Computed values

Formula; Symmetry; Case; measured; Theory; Remark; Result
SrCaO2; P-6m2; -1% uniaxial strain along [1-100]; -; PBE0@PBE; -; calculated direct gap E_g,dir 5.773 eV
Ga3AlP4; R3m; -; -; r2SCAN+rVV10; -; calculated energy band gap 1.76 eV
KO6ScTi2; No. 38; -; -; PW91; doubtful: it includes the strain energy of another functional's geometry; formation energy from the elements -3.02 eV atom⁻¹
Au2AgInSn; P-6m2; -; -; DFT (PBEsol); -; V/N 21.8 Å³ per atom
FeNi2Pt; No. 25; -; -; MACE-MPA-0 (machine-learned potential); -; V/N 12.5 Å³ per atom
α-AsS; -; applied [010]–[001] shear of +1.8%; unstrained AsS (α-realgar, P21/c): band gap = 2.4 eV; PBE0@PBE; -; calculated energy band gap 2.89 eV
Pb2SSe; No. 129; -; -; DFT-LDA; doubtful: it includes the strain energy of another functional's geometry; formation energy from the elements -0.54 eV atom⁻¹
NbSTe; No. 187; applied [1-100]–[0001] shear of +1.2%; -; PBE+D3(BJ); -; "near-Fermi-level density of states (DOS, window half-width ≈ 0.2 eV) 1.159 states/eV per atom; elastic strain energy 0.134 meV/atom; shearing stress (τ) 0.163 GPa"
SrPbTiSnO6; Pmm2; -; -; RPBE; doubtful; conduction-band effective mass 1.70 m0
SrCaRu2O6; Imm2; -; -; r2SCAN meta-GGA; -; "length of lattice vector a 5.497 Å; b 7.739 Å; c-axis length 5.575 Å; volumetric mass density 5.963 g/cm3; mean NN distance 2.064 Å; shortest center-to-vertex distance in the Ru coordination polyhedron 1.975 Å"
SrC2-II; C2/c; -; -; DFT (PBE); -; orientationally averaged effective hole mass (harmonic average) 2.851 m0
Hf3N8Si3; No. 146; -; -; DFT (PBE); -; "lowest zone-centre optic mode frequency (negative when imaginary) 78.19 1/cm; average ε_∞ 6.531; directionally averaged long-wavelength refractive index 2.556; Δn (n_e − n_o) -0.083"
GeLi8O8Ti; No. 38; -; -; DFT (PBE); doubtful; orientationally averaged effective hole mass (harmonic average) 2.402 m0
Ni3O6S; No. 146; (0001)-plane biaxial strain: +1.5%; -; MACE-MPA-0 (machine-learned potential); not the ground state; "elastic strain energy 5.679 meV/atom; average in-plane stress (tensile positive) 6.341 GPa"
full-Heusler Ga2IrLi; -; -; -; PET-OMat-S (machine-learned potential); -; "modulus of rigidity (Hill average) 36.28 GPa; Young's modulus (Voigt–Reuss–Hill average) 99.16 GPa; c11 137.0 GPa; c12 117.2 GPa; c44 79.50 GPa; Voigt-Reuss-Hill Poisson ratio ν_VRH 0.366"
orthorhombic PtSi; Pnma; +2% biaxial strain in the (001) plane; -; DFT (PBEsol); -; "near-Fermi-level density of states (DOS, window half-width ≈ 0.2 eV) 0.229 states/eV per atom; elastic strain energy 10.23 meV/atom; average in-plane stress (tensile positive) 5.326 GPa"
O3Sn2Zn; -; two-dimensional (2D) nanosheet; -; DFT-LDA; doubtful: it includes the strain energy of another functional's geometry; formation energy from the elements -1.39 eV atom⁻¹
O8V3W; No. 12; -; -; MS2; -; magnetic moment per atom 0.42 μB per atom
rock-salt TaC; Fm-3m; -; bulk modulus = 330 GPa (298 K, isothermal); DFT (PBEsol); -; incompressibility 345 GPa
Ti2CrN3; P-3m1; on the lattice of Ti2MoN3; -; WC; -; "near-Fermi-level density of states (DOS, window half-width ≈ 0.2 eV) 0.508 states/eV per atom; spin polarization P close to the Fermi level 15.46 %; maximum spin magnetic moment on a single atom 2.220 μB"
NbP2Ta; No. 187; -; -; PET-OMat-S (machine-learned potential); doubtful: it relaxed to a cell whose proportions differ from the given one's by over 8%; "modulus of rigidity (Hill average) 66.05 GPa; Young's modulus (Voigt–Reuss–Hill average) 176.2 GPa; c11 229.2 GPa; c12 120.4 GPa; c13 170.3 GPa; c33 236.3 GPa"
Ag2GeO5V; No. 129; -; -; PBE+U; -; V/N 13.9 Å³ per atom
MoS3Se3W2; No. 8; (001)-plane biaxial strain: +1.5%; -; GFN1-xTB (tight binding); -; V/N 18.5 Å³ per atom
Cd2Pb3S4Se; No. 160; -; -; MACE-MPA-0 (machine-learned potential); without LO-TO splitting; maximum zone-center phonon frequency (no LO-TO splitting) 254 1/cm